First-principles data

Within r2SCAN+U+rVV10, NaCu2HgCl6 (C2/c) is found to have a main component Vzz of the EFG tensor at Na of -0.45 ×10²¹ V/m², an EFG asymmetry parameter η at the Na site of 0.38, a magnitude of CQ(Na) of 1.13 MHz, a highest zero-field quadrupole resonance frequency of the Na nuclei of 0.581 MHz, a main component Vzz of the EFG tensor at Cu of -9.66 ×10²¹ V/m² and an EFG asymmetry parameter η at the Cu site of 0.90.
Within r2SCAN meta-GGA, CeZrN2Te (P21/m) is found to have a nearest-neighbour bond length d(Zr–N) of 2.10 Å, a nearest-neighbour bond length d(Ce–N) of 2.25 Å and a nearest-neighbour bond length d(Zr–Te) of 3.07 Å.